crystal & symmetry & theory & result \\
\hline
YO2 & C2/m & r2SCAN & a 6.697 angstrom; b 3.752 angstrom; c 6.188 angstrom; volumetric mass density 5.202 g cm⁻³; nearest-neighbor distance averaged over all atoms 1.988 angstrom; avg. distance from Y to its 7 NNs 2.330 angstrom \\
ordered Hg$_{0.5}$Zn$_{0.5}$Te & P$\bar{4}$m2 & r2SCAN & a 4.471 angstrom; c 6.378 angstrom; volumetric mass density 6.789 g cm⁻³; nearest-neighbor distance averaged over all atoms 2.708 angstrom; minimum first-shell coordination distance d$_{min}$ of Hg 2.829 angstrom; distance from Hg to its farthest first-shell neighbor 2.829 angstrom \\